Calculated properties

Calculations on cubic lanthanum cobalt oxide with r2SCAN yield an O2 uptake by weight in the first reaction step of 2.2 %.

With r2SCAN, we obtain for CuZnGaS3 (C2221) an O2 uptake by weight in the first reaction step of 4.1 %.

Calculations on the lithium magnesium arsenide Li2MgAs2 (Cm, monoclinic) with r²SCAN+rVV10 yield an O2 uptake by weight in the first reaction step of 8.5 %.

With r²SCAN+rVV10, we obtain for HgP2 (P63/mmc) an O2 uptake by weight in the first reaction step of 30.5 %.

With r2SCAN, we obtain for zinc titanium nitride (P-4m2, tetragonal) an O2 uptake by weight in the first reaction step of 34.0 %.